{"compound": "SiHMe3 adsorbed on fluorinated monoclinic ZrO2(-111), with 18.0 F per nm²", "system": "molecularly adsorbed at 0.75 per nm²", "method": "r2SCAN+rVV10", "remark": "the surface is metastable, as it has a lower form; a bond of the surface opens", "min. d(H–Zr), adsorbate H to surface Zr [Å]": 2.18, "largest change in Si–H bond distance upon adsorption [Å]": 0.046, "largest change in Si–C bond distance upon adsorption [Å]": -0.015}